Simulation summary

transition-state theory on HSE06-D3(BJ)//r2SCAN+rVV10 run on amorphous SiO2 with 4.1 OH per nm², reaction Ru(acac)2(CO)2 → Ru(acac)2(CO)* + CO (Ru(acac)2(CO)2 = bis(acetylacetonato)dicarbonylruthenium) at a full inhibitor layer of acetic acid (bound by AcOH + OH* → C2H3O2* + H2O; 3.4 per nm²), 1.45 nm² cell, gas at 10 Pa (remark: not checked against measurements; an unconfirmed saddle; crowded by its periodic images; one patch of a glass that a learned potential made; the slab has a lower form; with estimated vibrations) finished: Arrhenius activation energy of the reaction from the adsorbed state (250 °C) = 2.01 eV, log10 of the rate constant of the reaction from the adsorbed state in s⁻¹ (250 °C) = -8.3
transition-state theory on optB88-vdW//r2SCAN+rVV10 run on W (110), bare, reaction Ta(NMe2)5 → Ta(NMe2)4* + NMe2* (Ta(NMe2)5 = pentakis(dimethylamido)tantalum) at a full inhibitor layer of bis(dimethylamino)dimethylsilane (bound by SiMe2(NMe2)2 → SiC4H12N* + C2H6N*; 1.3 per nm²), less one molecule per cell,, 1.48 nm² supercell, gas pressure 10 Pa (remark: not checked against measurements; its electronic state is in doubt; with estimated vibrations) finished: Arrhenius activation energy of the reaction from the adsorbed state (250 °C) = 1.17 eV, log10 of the rate constant of the reaction from the adsorbed state in s⁻¹ (250 °C) = -1.7
transition-state theory on r2SCAN+rVV10 run on amorphous HfO₂ with 6.7 OH/nm², reaction O-H* + Hf(OtBu)4 → O-Hf(OtBu)3* + tBuOH (Hf(OtBu)4 = tetrakis(tert-butoxo)hafnium) at a full inhibitor layer of bis(dimethylamino)dimethylsilane (bound by SiMe2(NMe2)2 + H* → SiC4H12N* + C2H7N; 1.7 per nm²), 1.19 nm² supercell, gas pressure 10 Pa (remark: not checked against measurements; a higher saddle may lie on the way; a surface atom is drawn up, over an unknown barrier; an unconfirmed saddle; crowded by its periodic images; one patch of a glass that a learned potential made; with estimated vibrations) finished: Arrhenius activation energy of the reaction from the adsorbed state (250 °C) = 1.75 eV, log10 of the prefactor of the reaction from the adsorbed state in s⁻¹ (250 °C) = 12.7, log10 of the rate constant of the reaction from the adsorbed state in s⁻¹ (250 °C) = -4.1
transition-state theory on optB88-vdW//r2SCAN+rVV10 run on Ru (0001), bare, reaction Ru(tmm)(CO)3 → Ru(tmm)(CO)2* + CO* (Ru(tmm)(CO)3 = tricarbonyl(trimethylenemethane)ruthenium) at a full inhibitor layer of iodoethane (bound by EtI → C2H4* + I* + ½ H2; 2.5 per nm²), 1.57 nm² supercell, gas pressure 10 Pa (remark: not checked against measurements; from a constrained structure, not a true saddle; the inhibitors move aside, over an unknown barrier; the top may be a constrained point on the way into the layer; with estimated vibrations) finished: Arrhenius activation energy of the reaction from the adsorbed state (250 °C) = 1.11 eV, log10 of the rate constant of the reaction from the adsorbed state in s⁻¹ (250 °C) = 2.1, log10 of the reverse rate constant in s⁻¹ (250 °C) = 0.3, log10 of the reaction probability per collision (250 °C) = -10.0
transition-state theory on optB88-vdW//r2SCAN+rVV10 run on pristine (100) surface of TiN, reaction Ru(dmbd)(CO)3 → Ru(dmbd)(CO)2* + CO* (Ru(dmbd)(CO)3 = tricarbonyl(2,3-dimethylbutadiene)ruthenium) at a full inhibitor layer of ethanol (bound by EtOH → C2H5O* + ½ H2; 6.7 per nm²), less one molecule per cell,, 1.78 nm² supercell, gas pressure 10 Pa (remark: not checked against measurements; its electronic state is in doubt; with estimated vibrations) finished: Arrhenius activation energy of the reaction from the adsorbed state (250 °C) = 1.87 eV, log10 of the rate constant of the reaction from the adsorbed state in s⁻¹ (250 °C) = -6.2, log10 of the forward rate per site in s⁻¹, ignoring the reverse reaction (250 °C) = -14.1
transition-state theory on rev-vdW-DF2//r2SCAN+rVV10 run on amorphous Si₃N₄ with surface densities of 4.3 NH₂ and 4.3 NH per nm², reaction BuNH2 → C4H11N* (in which the surface's N-Si bond parts; BuNH2 = butylamine), 1.16 nm² supercell, gas pressure 10 Pa (remark: this method missed its lab check on sticking probabilities; its edge-sharing tetrahedra may be unusually reactive; one patch of a glass that a learned potential made; the slab has a lower form) finished: Arrhenius activation energy of the reaction from the adsorbed state (250 °C) = 0.96 eV, log10 of the rate constant of the reaction from the adsorbed state in s⁻¹ (250 °C) = 4.0, log10 of the forward rate per site in s⁻¹, ignoring the reverse reaction (250 °C) = -3.5
transition-state theory on ωB97M-V//r2SCAN+rVV10 run on amorphous Al2O3 with 7.2 OH per nm², reaction Ru(tmm)(CO)3 → Ru(tmm)(CO)2* + CO (Ru(tmm)(CO)3 = tricarbonyl(trimethylenemethane)ruthenium) at a full inhibitor layer of (dimethylamino)trimethylsilane (bound by SiMe3(NMe2) + H* → SiC3H9* + C2H7N; 2.7 per nm²), 1.11 nm² cell, gas at 10 Pa (remark: not checked against measurements; a higher saddle may lie on the way; from a constrained structure, not a true saddle; one patch of a glass that a learned potential made; the slab has a lower form; with estimated vibrations) finished: Arrhenius activation energy of the reaction from the adsorbed state (250 °C) = 2.81 eV, log10 of the rate constant of the reaction from the adsorbed state in s⁻¹ (250 °C) = -13.7, log10 of the reaction probability per collision (250 °C) = -25.5
transition-state theory on r2SCAN+rVV10 run on Cu (111), bare, reaction HexSH → C6H13S* + H* (by S-H scission; HexSH = hexanethiol), 0.88 nm² supercell, gas pressure 10 Pa (remark: this method missed its lab check on sticking probabilities; crowded by its periodic images) finished: Arrhenius activation energy of the reaction from the adsorbed state (250 °C) = 0.30 eV, log10 of the prefactor of the reaction from the adsorbed state in s⁻¹ (250 °C) = 13.3, log10 of the rate constant of the reaction from the adsorbed state in s⁻¹ (250 °C) = 10.4